Computed values

crystal; space group; system; theory; remark; relaxed ΔW_sep per H atom (bulk-to-surface E_seg, negative if embrittling) [eV]; relative shift of the relaxed separation work from the pure-crystal value [%]; relaxed work of separation W_sep (both surfaces combined) [J/m2]
hexagonal silicon nitride; P6_3/m, #176; cleavage along a (10-10) plane decorated with H interstitials, β-Si3N4-type structure, 9.06 H per nm² or 2 per primitive cell of the plane, neutral cell, cut between atomic planes 1.24 Å apart, with Si outermost on both sides; PBEsol on rescaled r2SCAN geometries; "not checked against measurements; may be of another magnetic state; may depend on the slab's thickness"; -1.63; -51.2; 2.24